Computed values

trigonal SnB2O3Cl2 (P31m, no. 157) | r2SCAN+rVV10 | volume 13 Å³/atom
rhombohedral Cr2NbC2 (R-3m, no. 166) | AM05 | volume 10 Å³/atom
tetragonal Al3CuAg2W2 (P4mm, no. 99) | HSE12s+SOC | volume 15 Å³/atom
Al4BNP4 (R3m) | DFT (LDA) | volume 16 Å³/atom
monoclinic Sn3Pb3SeS5 (Cm, no. 8), biaxially strained by -1.5% in the (100) plane | DFT (PBEsol) | volume 25 Å³/atom
Y2AuCu (P4/mmm) | r2SCAN+D3(BJ)-ATM | volume 22 Å³/atom
SrSn4S5 (Immm) | HISS+SOC | volume 25 Å³/atom
rhombohedral ordered ZnSnSe0.5Te1.5 (R3m, no. 160) | DFT (PBEsol) | volume 25 Å³/atom
Ba2LaTaO6 (R-3) | hybrid DFT (HSE06) | volume 16 Å³/atom
cubic GaCoNi2 (F-43m, no. 216) | DFT (r2SCAN) | volume 11 Å³/atom
In2AlP2As (Cm), at 1 GPa | hybrid DFT (HSE06) | volume 24 Å³/atom
monoclinic Zn4Hg2TeSSe4 (C2, no. 5) | Stillinger-Weber (force field) | volume 25 Å³/atom